Simulation summary

formula; space group; system; method; calculated VBM–CBM gap [eV]; experimental value
petedunnite (CaZnSi2O6); C2/c; +0.75% shear strain between [100] and [010]; PBE0@PBE; 7.1; -
cubic CdO; F-43m; (001)-plane biaxial strain: -1.5%; LAK; 0.2; CdO (Fm-3m): optical gap 2.29 eV (polycrystal, direct, Burstein-shifted, electron concentration 0.9 to 1.6e20 cm-3, photocurrent quantum yield spectra)
trigonal AlGa2PAs2; P3m1; biaxially strained by +1% in the (0001) plane, cell otherwise fixed; GW (G₀W₀@PBE); 1.3; -
Pb2AlTaO6; P4/mmm; -0.5% biaxial strain in the (001) plane; HSE06@PBE; 3.0; -
monoclinic YLaNa2O4; C2/m; -; GW (G₀W₀@PBE); 5.6; -
orthorhombic Hf2PbBaO6; Pmm2; -; HSE06@PBE; 5.0; -
cubic TlCsF3; Fm-3m; (110)-plane biaxial strain: -0.8%; HSE06@PBE; 3.3; -
rhombohedral SnGeSi3; R3m; biaxially strained by +2% in the (0001) plane, cell otherwise fixed; DFT-PBE; 0.0; -